Simulation summary

Q: What does r2SCAN+rVV10 give for Au-197 Moessbauer spectrometry of AuGeTe (P2$_{1}$/c)?
A: The quadrupole splitting (Au) is 2.29 mm/s, the field gradient Vzz (Au) is 21.3 ×10²¹ V/m² and the field gradient's asymmetry (Au) is 0.24.

Q: What does r2SCAN+rVV10 with HSE06 band edges give for 1L-SnS$_{2}$/1L-Bi$_{2}$Te$_{2}$Se?
A: The electron barrier from the lower sheet into the upper is 0.261 eV.

Q: What does r2SCAN+rVV10 give for monolayer antimonene/WSi$_{2}$(110) (remark: the sheet didn't stay whole)?
A: The change of vacuum level on adding the sheet is -0.116 eV.

Task: estimate the r2SCAN + spin-orbit coupling result for holes in alpha-AuSe (C2/m) (remark: The undoped crystal's own electrons and holes change the coefficient by 10 μV/K or more up to 10²¹ per cm³ at 300 K, up to 10²¹ at 600 K and up to 10²¹ at 900 K, and the second set's often at heavier doping and lower temperature too. Those values, of which some even have their sign reversed, hang on the overlap, and on giving electrons and holes the same relaxation time. r2SCAN can close a real gap. HSE06 gives these bands no gap).
Answer: highest power factor over relaxation time (600 K) 0.18 ×10¹⁰ W/(m K² s)